Calculated properties

## Au2AgGa in P63/mmc
r2SCAN results
average volume per atom: 17.2 Å³ per atom

## Sr₂PbTiO₆ in P2₁/c
r2SCAN results
average volume per atom: 13.3 Å³ per atom